When La7SbAs5 (Cmcm) is calculated with r2SCAN+rVV10, the heat of formation is -1.66 eV per atom. We ran r²SCAN on tetragonal GaNi2Mg (P4/mmm) and found that its plasma frequency ωp is 6.36 eV, its Fermi-surface rms average of vF is 6.17 ×10⁵ m/s, its ρλ is 7.75 ×10⁻¹⁶ Ω m², its minimum plasma frequency is 6.06 eV, its maximum Drude plasma frequency is 6.51 eV and its ρ0λ along the best axis is 7.42 ×10⁻¹⁶ Ω m². When cubic Cr4Cu3AgO12 (Im-3) is calculated with r2SCAN+U, the B0 is 226 GPa. We ran r2SCAN+rVV10 on monoclinic V3Mn2Te8 (C2/m) and found that its Vzz(Mn) is -0.54 ×10²¹ V/m², its EFG asymmetry parameter η at the Mn site is 0.02, its magnitude of e²qQ/h at the Mn site is 4.33 MHz and its highest pure quadrupole resonance frequency of manganese is 1.30 MHz. We ran r2SCAN+rVV10 on monoclinic AcNd2K3Te6 (C2/m) and found that its shortest Nd–Te distance is 3.20 Å, its shortest Ac–Te distance is 3.31 Å and its shortest K–Te distance is 3.45 Å. When monoclinic Ga4Ni7La3 (C2/m) is calculated with r²SCAN, the number of electrons in occupied 4s states per Ga atom is 1.2, the centre of gravity of the occupied Ga 4s states with respect to the Fermi energy is -6.72 eV, the number of electrons in occupied 4p states per Ga atom is 2.3 and the centre of gravity of the occupied Ga 4p states with respect to the Fermi energy is -2.87 eV. When monoclinic ULa2Rb3Te6 (C2/m) is calculated with r2SCAN+rVV10 shifted to the HSE06 gap, the computed onset energy in excess of the band gap Eg is 0.04 eV, the photon energy at which the direct absorption coefficient reaches 10 μm⁻¹ is 3.45 eV, the α at 589 nm (direct transitions only) is 2.8 per μm and the ideal PCE at 0.5 μm absorber thickness (direct transitions only) is 27.7 %. We ran r2SCAN shifted to the HSE06 gap on monoclinic SnKCsO3 (C2/c) and found that its refractive index na at 589 nm is 1.76, its refractive index n along [010] at λ = 589 nm is 1.80 and its refractive index at 589 nm normal to the ab plane is 1.81. We ran r2SCAN shifted to the HSE06 gap on tetragonal YPbNaF6 (P4_2nm) and found that its n⊥c (λ = 589 nm) is 1.54 and its refractive index for 589 nm light polarised parallel to the c-axis is 1.57. We ran r²SCAN on tetragonal CuPd6Ta (P4/mmm) and found that its ε2^inter(3 eV) is 19 and its ε2^inter(5 eV) is 5.4. When tetragonal SnNi2Zr2 (P4/mbm) is calculated with r²SCAN, the reflectance at 450 nm is 53 %, the reflectance at 550 nm is 54 %, the reflectance at 633 nm is 53 % and the reflectance at 650 nm is 53 %. When SBr3Cl (Pmn21) is calculated with r2SCAN+rVV10, the E_above_hull is 16 meV atom⁻¹, the atomisation energy per atom is 1.87 eV per atom and the crystallographic density Dx is 3.22 g/cc. When trigonal Cs3KSe2O6 (P-3m1) is calculated with r²SCAN, the Vzz(O) is 13.6 ×10²¹ V/m², the EFG asymmetry parameter η at the O site is 0.08, the magnitude of e²qQ/h at the O site is 8.45 MHz and the highest pure quadrupole resonance frequency of oxygen is 2.53 MHz. When orthorhombic Ga2Zn9Ba3 (Immm) is calculated with r²SCAN, the unscreened Drude ħω_p is 3.40 eV, the minimum unscreened ħω_p over polarizations is 2.09 eV, the ħω of the lowest plasmon is 10.19 eV, the plasmonic figure of merit −ε′/ε″ at 633 nm is 0.39, the solar absorptance of an opaque sample is 36 % and the light transmittance τv of a 10 nm layer is 29 %. When C19H15OP (P-1) is calculated with r2SCAN+rVV10 shifted to the HSE06 gap, the static refractive index n(0) is 1.86, the ε∞ is 3.45, the n(589 nm) is 1.93, the birefringence in the long-wavelength limit is 0.180, the Δn(589 nm) is 0.212 and the Abbe no. is 15. When monoclinic ScAgP2O7 (P2_1/c) is calculated with r²SCAN, the number of electrons in occupied 2p states per O atom is 5.0 and the mean energy of the filled oxygen 2p states measured from the valence band edge is -3.47 eV. We ran r2SCAN+U on monoclinic WYBa2O6 (C2/m) and found that its net spin moment is 0.00 μB per atom. When monoclinic AlRhLa3 (C2/m) is calculated with r²SCAN, the number of electrons in occupied 3p states per Al atom is 2.1 and the centre of gravity of the occupied Al 3p states with respect to the Fermi energy is -1.62 eV. We ran r2SCAN+rVV10 on rhombohedral In3Te (R-3m) and found that its ε2^inter(3 eV) is 12 and its ε2^inter(5 eV) is 3.1. We ran r²SCAN on Nb2CoGe (P21/m) (remark: metallic, and in good metals electrons carry most of the heat) and found that its ratio of bulk modulus to shear modulus is 1.99, its longitudinal wave velocity is 5.90 km s⁻¹, its sound velocity vT (shear mode) is 3.24 km s⁻¹, its average sound velocity is 3.61 km s⁻¹, its Debye temp. is 430 K and its κph,min is 1.1 W/m·K. We ran r²SCAN on Rb6HgO4 (P63mc) and found that its volume is 22.9 Å3/atom. We ran r²SCAN on orthorhombic Al2PbS4 (Cccm) and found that its energy spacing of the two uppermost valence bands is 0.08 eV. We ran r²SCAN on tetragonal Al4CuPt3Sr2 (P-4m2) and found that its stiffness coefficient c11 is 139 GPa, its stiffness coefficient c12 is 65.7 GPa, its stiffness coefficient c13 is 86.8 GPa, its stiffness coefficient c33 is 127 GPa and its stiffness coefficient c66 is 17.6 GPa. We ran r²SCAN on orthorhombic Pt4Ni4Co3 (Immm) and found that its Bader volume averaged over Co sites is 10.0 Å³, its Bader volume averaged over Ni sites is 10.4 Å³ and its Bader volume averaged over Pt sites is 16.6 Å³.